Computed values

Task: estimate the r2SCAN on HSE06 geometries result for hafnium at the silicon position adjacent to zirconium at the silicon position in low quartz (silicon(IV) oxide) (charge +1, spin 1/2, about C1 symmetry, nucleus: O with 1 Si at 1.62 Å and 1 Zr at 1.93 Å, 2.48 Å from the atom with the most spin).
Answer: ¹⁷O nuclear quadrupole coupling e²Qq/h -2.32 MHz and Voronoi atomic spin population ρ 0.085 electrons

Task: estimate the r2SCAN on HSE06 geometries result for carbon at the aluminum position adjacent to an aluminum vacancy in sapphire (aluminium oxide) (charge +1, spin 3/2, about C1 symmetry, nucleus: O with 4 Al at 1.86 to 2.04 Å, 9.98 Å from the atom with the most spin) (remark: a state with opposed spins is lower; the ground state is unsure).
Answer: ¹⁷O nuclear quadrupole coupling e²Qq/h 3.12 MHz and Voronoi atomic spin population ρ 0.140 electrons

Q: What does r2SCAN on HSE06 geometries give for lithium at the gallium position adjacent to tin at the gallium position in monoclinic gallia (charge 0, spin 1/2, on the Ga site with 6 O at a mean 2.00 Å and the Ga site with 6 O at a mean 2.00 Å, about C1 symmetry, nucleus: O with 2 Ga at 1.90 to 2.05 Å and 1 Li at 2.15 Å, with the most spin)?
A: The ¹⁷O nuclear quadrupole coupling e²Qq/h is -12.1 MHz and the Voronoi atomic spin population ρ is 0.787 electrons.

Q: What does r2SCAN on HSE06 geometries give for Co on Hf's site in HfSiO4 in I41/amd (charge 0, spin 5/2, about Cs symmetry, nucleus: O with 1 Si at 1.66 Å and 1 Hf at 2.15 Å, 2.78 Å from the atom with the most spin)?
A: The ¹⁷O nuclear quadrupole coupling e²Qq/h is -9.07 MHz and the Voronoi atomic spin population ρ is 0.567 electrons.

Task: estimate the hybrid DFT (HSE06) result for lanthanum at the hafnium position adjacent to tantalum at the hafnium position in baddeleyite-type hafnium dioxide (charge -1, spin 1/2, about C1 symmetry, nucleus: O with 1 Ta at 2.04 Å and 2 Hf at 2.08 to 2.13 Å, 2.04 Å from the atom with the most spin) (remark: the sign means little, as η is near 1).
Answer: ¹⁷O nuclear quadrupole coupling e²Qq/h -1.80 MHz and asymmetry parameter of the electric-field-gradient (EFG) tensor 0.95

Task: estimate the r2SCAN on HSE06 geometries result for Rh on Zr's site in monoclinic ZrO2 in P21/c (charge -2, spin 1/2, about C1 symmetry, nucleus: O with 3 Zr at 2.08 to 2.16 Å, 2.56 Å from the atom with the most spin) (remark: this charge is never the stable one).
Answer: ¹⁷O nuclear quadrupole coupling e²Qq/h -0.61 MHz and Voronoi atomic spin population ρ 0.038 electrons

Task: estimate the r2SCAN on HSE06 geometries result for antimony at the yttrium position in C-type yttrium(III) oxide (charge -3, spin 1/2, on the Y site with 6 O at a mean 2.28 Å, about C2 symmetry, nucleus: O with 3 Y at 2.20 to 2.23 Å, 3.26 Å from the atom with the most spin, mean of 2 alike) (remark: this charge is never the stable one).
Answer: ¹⁷O nuclear quadrupole coupling e²Qq/h -0.79 MHz and Voronoi atomic spin population ρ 0.029 electrons

Task: estimate the r2SCAN on HSE06 geometries result for Al on Ti's site next to a vacancy of O in tetragonal SrTiO3 in I4/mcm (charge +2, spin 1/2, on the O site with 4 Sr and 2 Ti at a mean 2.49 Å, about C1 symmetry, nucleus: O with 1 Al at 1.85 Å, 1 Ti at 2.28 Å and 4 Sr at 2.70 to 2.93 Å, with the most spin, mean of 2 alike) (remark: some of the distortion may be the host's own).
Answer: ¹⁷O nuclear quadrupole coupling e²Qq/h -6.70 MHz and Voronoi atomic spin population ρ 0.444 electrons

Q: What does r2SCAN on HSE06 geometries give for titanium at the magnesium position adjacent to an oxygen vacancy in magnesium monoxide (charge +1, spin 1/2, about C2v symmetry, nucleus: O with 5 Mg at 2.11 to 2.12 Å and 1 Ti at 2.13 Å, 2.13 Å from the atom with the most spin) (remark: the sign means little, as η is near 1)?
A: The ¹⁷O nuclear quadrupole coupling e²Qq/h is 0.72 MHz.

Q: What does hybrid DFT (HSE06) give for tantalum at the hafnium position adjacent to an oxygen vacancy in hafnium zirconate in Pc, monoclinic (polar orthorhombic phase, Hf and Zr in alternate (001) planes, charge -2, spin 1/2, on the O site with 1 Hf and 2 Zr at a mean 2.11 Å, about C1 symmetry, nucleus: O with 1 Hf at 2.05 Å, 1 Ta at 2.12 Å and 1 Zr at 2.15 Å, 2.12 Å from the atom with the most spin) (remark: the sign means little, as η is near 1)?
A: The ¹⁷O nuclear quadrupole coupling e²Qq/h is -2.06 MHz and the asymmetry parameter of the electric-field-gradient (EFG) tensor is 0.94.

Q: What does r2SCAN on HSE06 geometries give for yttrium at the titanium position in rutile (titanium(IV) oxide) (charge 0, spin 1/2, about C1 symmetry, nucleus: O with 2 Ti at 1.89 to 1.90 Å and 1 Y at 2.18 Å, 2.67 Å from the atom with the most spin)?
A: The ¹⁷O nuclear quadrupole coupling e²Qq/h is -1.40 MHz and the Voronoi atomic spin population ρ is 0.032 electrons.

Task: estimate the PBEsol on HSE06 geometries result for a vacancy of O next to a vacancy of O in ZrSiO4 in I41/amd (charge -1, spin 1/2, about C2 symmetry, nucleus: O with 1 Si at 1.62 Å and 2 Zr at 2.13 to 2.26 Å, 3.96 Å from the atom with the most spin, mean of 2 alike) (remark: this charge is never the stable one; the sign means little, as η is near 1).
Answer: ¹⁷O nuclear quadrupole coupling e²Qq/h -2.45 MHz

Task: estimate the r2SCAN on HSE06 geometries result for Cd on Sn's site in rutile SnO2 in P42/mnm (charge 0, spin 1, about D2h symmetry, nucleus: O with 2 Sn at 2.04 to 2.05 Å and 1 Cd at 2.15 Å, with the most spin, mean of 4 alike).
Answer: ¹⁷O nuclear quadrupole coupling e²Qq/h 8.08 MHz and Voronoi atomic spin population ρ 0.248 electrons